First-principles data

1. Ga2Al3As2Sb3 in R3m, (11-20) surface, 8.4 Å film: PBEsol valence band maximum below the vacuum level 4.91 eV
2. Na2ZrTeO6 in R-3, (11-20) surface, 5.5 Å film: PBEsol valence band maximum below the vacuum level 6.02 eV
3. Al2BP2As in I-4m2, (100) surface, 3.6 Å film: r2SCAN valence band maximum below the vacuum level 5.35 eV
4. MgCdHg3Te5 in Imm2, (010) surface, 4.6 Å film: HSE06 valence band maximum below the vacuum level 5.70 eV
5. cadmium monoxide, (101) slab, about 10 Å thick, with Mg for the outermost Cd: LDA valence band maximum below the vacuum level 5.64 eV
6. MgBe2P2 (magnesium beryllium phosphide) in P-3m1, (11-20) face, 5.4 Å film: HSEsol valence band maximum below the vacuum level 5.49 eV
7. NbVO5 (niobium vanadium oxide) in P4/nmm, (100) face, 13.5 Å film: HSE06 valence band maximum below the vacuum level 8.60 eV
8. ordered Sc0.4In0.6N in R3m, (11-20) face, 7.0 Å film: LDA valence band maximum below the vacuum level 4.82 eV
9. ordered Cs0.6Rb0.4I, (100) slab, about 8 Å thick ({211} on the underlying cubic axes): HSE06 valence band maximum below the vacuum level 5.32 eV
10. Cd3Zn2SSe4 in R3m, (11-20) face, 8.3 Å film: HSE06 valence band maximum below the vacuum level 6.35 eV
11. cadmium germanium nitride in I-42d, (110) face, 8.6 Å film: r2SCAN+D3(BJ) valence band maximum below the vacuum level 5.71 eV
12. Rb2RhCo2S4 in Fmmm, (110) surface, 7.4 Å film: HSE06 valence band maximum below the vacuum level 4.14 eV
13. SiSSe in P2_1/c, nanosheet, 1 layer: LDA valence band maximum below the vacuum level 6.17 eV
14. NaO4I in C2/c, (001) face, 5.9 Å film: r2SCAN valence band maximum below the vacuum level 8.66 eV
15. K2NaCrF6 in Fm-3m, (110) surface, 8.8 Å film: r2SCAN+rVV10 valence band maximum below the vacuum level 5.33 eV
16. Pb2CGe in R3m, (11-20) face, 4.0 Å film: r2SCAN (remark: doubtful: the cells may differ in a second way, such as a distortion that only some of them made, so their differences needn't come from the stated change) valence band maximum below the vacuum level 4.58 eV
17. Sn4GeS5Se5, neutral vacant S site (VS) (site 2 of 5) in a sheet, 30-atom cell: r2SCAN+rVV10 (remark: doubtful) valence band maximum below the vacuum level 6.32 eV
18. SrTiN2 (strontium titanium nitride), (100) slab, about 10 Å thick, with Zr for the outermost Ti: HSE06 valence band maximum below the vacuum level 3.32 eV
19. OsBiSe (osmium bismuth selenide) in P2_1/c, (010) face, 12.8 Å film: PBEsol valence band maximum below the vacuum level 4.59 eV
20. Pb2PdCl6 (lead palladium chloride) in P2_1/c, (001) face, 12.1 Å film: HSE06 valence band maximum below the vacuum level 7.36 eV
21. ZrSnSe4 (zirconium tin selenide) in Imm2, nanosheet, 1 layer: rVV10 (remark: doubtful) valence band maximum below the vacuum level 5.66 eV
22. YFBr2 in P6_3/mmc, nanosheet, 2 layers: N12 valence band maximum below the vacuum level 7.29 eV
23. CaSn2Te3 (calcium tin telluride) in Immm, (100) face, 11.2 Å film: r2SCAN valence band maximum below the vacuum level 4.21 eV
24. BaBe2N2 (barium beryllium nitride) in I4/mcm, (101) face, 9.3 Å film: r2SCAN valence band maximum below the vacuum level 3.18 eV